When the reaction SiH4(g) + Cl* → H* + SiH3Cl(g) (exchange with a surface group; the two bonds swap partners) at a surface Si atom on strained Si0.75Ge0.25(001)-(2×1):Cl, lattice-matched in plane to Si (strain −1.0%) (slab model with a 2.36 nm² lateral cell) is calculated with RPBE//r²SCAN+rVV10 (remark: not checked against measurements; one random arrangement of the alloy), the adsorption energy before reaction (negative if bound) is 0.08 eV, the E_rxn (separated products vs. separated reactants) is -0.19 eV and the reaction energy from separated reactants to adsorbed products, before desorption is 0.83 eV.